Simulation summary

r2SCAN run on triclinic Sr2CrN3 (strontium chromium nitride) in No. 2 finished: hull distance = 0.0 meV per atom, E_coh per atom = 4.67 eV/atom, density = 4.79 g/cm3
HSE06 run on monoclinic CuGa2Se3Br in No. 8 finished: calculated Eg (direct) = 1.67 eV, calculated E_gap with SO coupling = 1.66 eV